Computed values

## Zr(OtBu)4 adsorbed on hydroxylated α-Al2O3(0001), with 15.3 bridging OH per nm², coverage 0.73 per nm², intact
HSE06-D3//r2SCAN+rVV10 results
remark: not checked against measurements
adsorption energy (negative if bound): -1.25 eV

## EtOH adsorbed on Si(111), with one H on each top Si atom, molecular adsorbate, areal density 0.87 nm⁻²
rev-vdW-DF2//r2SCAN+rVV10 results
remark: not checked against measurements
adsorption energy (negative if bound): -0.21 eV

## HfCp(NMe2)3 adsorbed on bare α-quartz SiO2(0001), closed by siloxane bridges, molecular adsorbate, areal density 0.70 nm⁻²
rev-vdW-DF2//r2SCAN+rVV10 results
remark: not checked against measurements
adsorption energy (negative if bound): -0.56 eV

## MeOH adsorbed on fluorinated monoclinic HfO2(-111), with 18.3 F per nm², molecular adsorbate, areal density 0.76 nm⁻²
ωB97M-V//r2SCAN+rVV10 results
remark: not checked against measurements; the surface is metastable, as it has a lower form; a bond of the surface opens
adsorption energy (negative if bound): -1.33 eV